Simulation summary

According to DFT-r2SCAN, In3Al2GaN6 (space group Cm) has a volume of 13.1 Å³/atom.